DFT results

formula	case	theory	remark	⁶⁷Zn quadrupole coupling constant (C_Q) [MHz]
low-density a-InGaZnO4 (ρ = 4.75 g/cm³)	Zn atom (bonded to 4 O at 1.92 to 2.12 Å), quenched sample no. 4, free of defects	r²SCAN with semicore states	such values missed their lab check; a learned potential made the glass	33.0